Simulation summary

1. CH3CH2OH* → CH3CHOH* + H* on Mo(110) already carrying 8.9 × 10¹⁴ Cl adatoms/cm², surface cell area 1.12 nm²: r²SCAN+rVV10//rev-vdW-DF2 (remark: the same calculation in rev-vdW-DF2 missed its lab check on clean surfaces' barriers; the layer rearranges into a higher form than its reference, and a lower one may exist; only an estimate, as no saddle converged) barrier height from the adsorbed reactant to the transition state 1.50 eV, transition-state level on the energy profile, with the gas-phase reactant as zero 1.19 eV
2. surface step CH3OH* → CH3* + OH* on Rh (111) precovered by 1.9 (Cp) per nm², surface cell area 1.57 nm²: optB88-vdW//rev-vdW-DF2 (remark: the same calculation in rev-vdW-DF2 missed its lab check on clean surfaces' barriers; a lower path, on which other bonds change too, may exist) barrier height from the adsorbed reactant to the transition state 1.99 eV, reverse reaction barrier with respect to separately adsorbed products 2.19 eV, transition-state level on the energy profile, with the gas-phase reactant as zero 1.37 eV
3. the reaction Ru(acac)3* → Ru(CH3C(O)CHC(CH2)O)(acac)2* + H* on Ru(0001) precovered with 13.2 Al per nm², 1.59 nm² cell, acac: acetylacetonate: rev-vdW-DF2 (remark: this method missed its lab check on clean surfaces' barriers; the surface itself rearranges; the search may have missed a lower arrangement of the layer) barrier height from the adsorbed reactant to the transition state 0.71 eV
4. CHCCHCCH(ads) → CHCCHCC(ads) + H(ads) on the Ir(100) surface: rev-vdW-DF2 (remark: this method missed its lab check) barrier height from the adsorbed reactant to the transition state 0.98 eV